aluminum nitride, Si atom occupying an Al lattice site neighboring a Zr atom occupying an Al lattice site, charge +1, spin 1/2, about C1 symmetry, nucleus: Al with 4 N at 1.86 to 1.89 Å, 3.14 Å from the atom with the most spin; hybrid DFT (HSE06) (remark: the isotropic part lacks core polarization); isotropic ²⁷Al hyperfine coupling a: 15.3 MHz; axial ²⁷Al hyperfine coupling b (A∥ = a + 2b): 1.53 MHz